Computed values

ErAgSi (P6̄2m) | DFT-PBEsol | formation enthalpy: -0.62 eV/atom
MgScAg₁₀ (Imm2) | DFT-PBEsol | formation enthalpy: -0.12 eV/atom
Sr₅Ga₂ (C2/c) | DFT-PBEsol | formation enthalpy: -0.22 eV/atom
Ag₅Pd₃Al (Imm2) | LAK (remark: doubtful: it includes the strain energy of another functional's geometry) | formation enthalpy: -0.12 eV/atom
SrPd3CuAg (P63/mmc) | MACE-MPA-0 (machine-learned potential) | formation enthalpy: -0.34 eV/atom
LuCuSi (P63/mmc) | optB88-vdW (remark: doubtful: it includes the strain energy of another functional's geometry) | formation enthalpy: -0.59 eV/atom
Y4SnSbSeS (P2/m) | DFT-HSE06 | formation enthalpy: -1.60 eV/atom
Sr₂CeAu₆Ge₆ (Fmmm) | DFT-r2SCAN | formation enthalpy: -0.51 eV/atom
NbI₃Br (C2/m) | r²SCAN+D3(BJ) | formation enthalpy: -0.95 eV/atom
Pt₂Ni₃ (I4/mmm) | optB88-vdW (remark: doubtful: it includes the strain energy of another functional's geometry) | formation enthalpy: 0.00 eV/atom
HfZrTa₂Se₈ (C2/m) | MACE-MPA-0 (machine-learned potential) (remark: doubtful: it includes the strain energy of another functional's geometry) | formation enthalpy: -1.05 eV/atom
Al₃Ga₂N₃As₂ (C2) | PET-MAD-S 1.6 (machine-learned potential) | formation enthalpy: -0.66 eV/atom
La₄PtNiPd₂ (Pmm2) | DFT-PBEsol | formation enthalpy: -0.73 eV/atom
Ti₃Ru (P4/mmm) | PET-OMAD-S (machine-learned potential) | formation enthalpy: -0.36 eV/atom
Pd₃Ni₇ (P6̄m2) | PET-OMat-S (machine-learned potential) | formation enthalpy: 0.10 eV/atom
Cu4Sn3Bi (Pmm2) | DFT-r2SCAN | formation enthalpy: 0.06 eV/atom
Nb₇S₁₂ (C2/m) | vdW-DF3-opt2 (remark: doubtful: it includes the strain energy of another functional's geometry) | formation enthalpy: -1.30 eV/atom
Pt₂SSe₂Te (P2₁) | r²SCAN+rVV10 | formation enthalpy: -0.31 eV/atom
BaPtIn₂ (Cmcm) | DFT-PBEsol | formation enthalpy: -0.67 eV/atom
Sr₂TaN₃ (C2/c) | DFT-HSE06 | formation enthalpy: -1.18 eV/atom
HfTi₄MoSi₄ (P4/m) | SCAN (remark: doubtful: it includes the strain energy of another functional's geometry) | formation enthalpy: -0.74 eV/atom
Zn4CdS4Se (I-4) | SevenNet-0+D3(BJ) (machine-learned potential) | formation enthalpy: -0.79 eV/atom
GeRhTe3 (R-3) | DFT-r2SCAN (remark: doubtful: it includes the strain energy of another functional's geometry) | formation enthalpy: -0.30 eV/atom
BaAuSn₃ (I4mm) | r²SCAN+SOC (remark: doubtful: it includes the strain energy of another functional's geometry) | formation enthalpy: -0.57 eV/atom
Sc4AlInSi4 (P4/m) | DFT-PBEsol | formation enthalpy: -0.72 eV/atom
Zr3Ti3FeSe2 (P31m) | DFT-PBEsol | formation enthalpy: -0.71 eV/atom
TaNb₂Mo₅ (I4/mmm) | rMS-RPBEl (remark: doubtful: it includes the strain energy of another functional's geometry) | formation enthalpy: -0.13 eV/atom
Mg₃La₃PdIn₂ (P6̄2m) | r²SCAN+SOC (remark: doubtful: it includes the strain energy of another functional's geometry) | formation enthalpy: -0.56 eV/atom
BiSb₂Te₄ (R3̄m) | BEEF-vdW | formation enthalpy: -0.09 eV/atom
VO2 (I4/m) | DFT (LDA) (remark: doubtful: it includes the strain energy of another functional's geometry) | formation enthalpy: -2.74 eV/atom [expt.: VO2 (P21/c): formation enthalpy = -172 kcal/mol (298 K)]
Ga₃PAs₂ (Cmc2₁) | BEEF-vdW (remark: doubtful: it includes the strain energy of another functional's geometry) | formation enthalpy: -0.35 eV/atom
Tl₃WO₃F₃ (R3) | SCAN+rVV10 (remark: doubtful: it includes the strain energy of another functional's geometry) | formation enthalpy: -2.05 eV/atom